Formula & Symmetry & Case & Functional & Remark & Result \\
\hline
luzonite Ga$_{0.75}$Al$_{0.25}$As & - & substitutional Pd impurity at the Al site (Pd$_\text{Al}$), an ordered alloy & DD-RSH-CAM & less sure for a partly filled d or f shell & (+1/0) defect level above the top of the valence band 0.26 eV; (+1/0) defect level below the bottom of the conduction band 1.63 eV; (0/−1) defect level above the top of the valence band 0.71 eV; (0/−1) defect level below the bottom of the conduction band 1.18 eV; (−1/−2) defect level above the top of the valence band 1.29 eV; (−1/−2) defect level below the bottom of the conduction band 0.60 eV \\
ordered Mg$_{0.25}$Zn$_{0.75}$Se & P$\bar{4}$3m, #215 & substitutional P impurity at the Zn site (P$_\text{Zn}$), an ordered alloy & r2SCAN with HSE06 band edges & an unsure finite-size correction; a charge may not be stable; the host's gap may be too narrow & (+3/+2) defect level above the top of the valence band 0.31 eV; (+3/+2) defect level below the bottom of the conduction band 2.33 eV \\